compound	system	functional	remark	core-level Ta 4f7/2 binding-energy shift (relative to the substrate's own line) [eV]
bare θ-TaN(0001), ending in Ta	surface Ta atom (bonded to H and 3 N; level with the adsorbate-free surface's top heavy atom) beside reacted acetic acid (split into C2H3O (on Ta), O (on Ta) and H (on Ta)), coverage 1.12 per nm²	RPBE ΔSCF on r2SCAN+rVV10 geometries	its lab check passed, but had no case like this; the surface is metastable, as it has a lower form; other products may be lower	-0.69
amorphous Ta2O5 with 4.7 OH per nm²	surface Ta atom (bonded to 6 O; 3.8 Å below the adsorbate-free surface's top heavy atom) beside intact adsorbed pyridine, coverage 0.79 per nm²	HSE06 ΔSCF on r2SCAN+rVV10 geometries	its lab check passed, but had no case like this; one small patch, and a learned potential made the glass; the surface is metastable, as it has a lower form; less sure for a transition metal in a compound	-0.05